{"compound": "CoNi2B3", "space_group": "Cmcm, orthorhombic", "method": "r2SCAN", "ΔE_f [eV/atom]": -0.25}
{"compound": "Ag2GeO3", "space_group": "Cmc21, orthorhombic", "method": "r2SCAN", "ΔE_f [eV/atom]": -0.94}
{"compound": "Lu2Te3", "space_group": "Fddd", "method": "r2SCAN+D4", "ΔE_f [eV/atom]": -1.56}
{"compound": "K2TiO3", "space_group": "Cc, monoclinic", "method": "r2SCAN", "ΔE_f [eV/atom]": -2.62, "lab value": "K2TiO3 (Cmcm): formation enthalpy -1610 kJ/mol, or -2.781 eV/atom"}
{"compound": "Ni3Ge2Sb", "space_group": "Cmcm, orthorhombic", "method": "r2SCAN", "ΔE_f [eV/atom]": -0.23}
{"compound": "K2PtSiTe4", "space_group": "I4/mcm, tetragonal", "method": "r2SCAN+rVV10", "ΔE_f [eV/atom]": -0.68}
{"compound": "Ni4GaSi7", "space_group": "P-43m, cubic", "method": "r2SCAN", "ΔE_f [eV/atom]": -0.37}
{"compound": "Fe3AlGeSi2", "space_group": "Pmma, orthorhombic", "method": "r2SCAN", "ΔE_f [eV/atom]": -0.19}
{"compound": "LiTa4C14S8", "space_group": "P3, trigonal", "method": "r2SCAN+rVV10", "ΔE_f [eV/atom]": -0.60}
{"compound": "Fe10GaAl5", "space_group": "I422, tetragonal", "method": "r2SCAN", "ΔE_f [eV/atom]": -0.09}
{"compound": "Al2TiO5", "space_group": "Pbam, orthorhombic", "method": "r2SCAN", "ΔE_f [eV/atom]": -3.23, "lab value": "Al2TiO5 (Cmcm): formation enthalpy -2625.5 kJ/mol (298 K)"}
{"compound": "ZrGeO3", "space_group": "C2/c, monoclinic", "method": "r2SCAN", "ΔE_f [eV/atom]": -2.73}
{"compound": "CoRhZnTe", "space_group": "P-4m2, tetragonal", "method": "r2SCAN", "ΔE_f [eV/atom]": -0.16}
{"compound": "MgAgAs-type ScAuSn", "method": "r2SCANh", "ΔE_f [eV/atom]": -0.88}
{"compound": "PdPt4", "space_group": "R-3m, rhombohedral", "method": "r2SCAN", "ΔE_f [eV/atom]": -0.01}
{"compound": "Nd23Al6Zr5N24", "space_group": "P-3m1, trigonal", "method": "r2SCAN", "ΔE_f [eV/atom]": -1.42}
{"compound": "MgZnO2", "space_group": "I41/amd, tetragonal", "method": "HSE06", "ΔE_f [eV/atom]": -2.11}
{"compound": "Co8(IO3F)(SO4)7", "space_group": "Cm, monoclinic", "method": "r2SCAN+U", "ΔE_f [eV/atom]": -1.45}
{"compound": "GaPaSe4", "space_group": "I41/a, tetragonal", "method": "r2SCAN", "ΔE_f [eV/atom]": -1.09}
{"compound": "Ag4Mg7Ga4SnSe16", "space_group": "P1, triclinic", "method": "HSEsol", "ΔE_f [eV/atom]": -0.89}
{"compound": "MgZn3O4", "space_group": "Cmcm, orthorhombic", "method": "r2SCAN", "ΔE_f [eV/atom]": -1.92}
{"compound": "In15GaS16", "space_group": "Pm, monoclinic", "method": "r2SCAN+rVV10", "ΔE_f [eV/atom]": -0.70}
{"compound": "Sc2Ni2In", "space_group": "Cmmm, orthorhombic", "method": "PBEsol", "ΔE_f [eV/atom]": -0.55}
{"compound": "chalcopyrite CdSnAs2", "space_group": "I-42d, tetragonal", "system": "spin polarisation off", "method": "r2SCAN+rVV10", "ΔE_f [eV/atom]": -0.18, "lab value": "CdSnAs2 (I-42d): formation enthalpy -60.7 kJ/mol"}
{"compound": "La7Cu8GaO16", "space_group": "P-1", "method": "r2SCANh", "ΔE_f [eV/atom]": -2.38}
{"compound": "Sc2Ir3Ga", "space_group": "Cmmm, orthorhombic", "method": "r2SCAN", "ΔE_f [eV/atom]": -0.93}
{"compound": "NaSbTe2", "space_group": "R-3m", "method": "r2SCAN+rVV10", "ΔE_f [eV/atom]": -0.53}
{"compound": "K2ZrO2(O2)", "space_group": "C2/c, monoclinic", "method": "r2SCAN", "ΔE_f [eV/atom]": -2.33}
{"compound": "Li4CaO", "space_group": "P3m1", "method": "r2SCAN", "ΔE_f [eV/atom]": -1.00}
{"compound": "B7O2N5F2", "space_group": "P21, monoclinic", "method": "r2SCAN+rVV10", "ΔE_f [eV/atom]": -1.91}
{"compound": "TlSr2MoReTcO12", "space_group": "P2/c, monoclinic", "method": "r2SCAN", "ΔE_f [eV/atom]": -2.22}
{"compound": "GaTiO3F", "space_group": "P42/m, tetragonal", "method": "r2SCAN", "ΔE_f [eV/atom]": -2.87}